Calculated properties

## gamma-BaAlF<sub>5</sub>
r2SCAN meta-GGA results
total magnetic moment per atom: 0.00 μB/atom

## hexagonal Ti<sub>3</sub>SnN<sub>2</sub> (space group P6<sub>3</sub>/mmc, #194)
r2SCAN meta-GGA results
total magnetic moment per atom: 0.00 μB/atom